Calculated properties

Compound & Space group & Functional & B–N nearest-neighbor distance [Å] & Am–N nearest-neighbor distance [Å] & Am–I nearest-neighbor distance [Å] \\
\hline
Am$_{2}$BIN$_{2}$ & P2$_{1}$/m & r2SCAN meta-GGA & 1.34 & 2.42 & 3.39 \\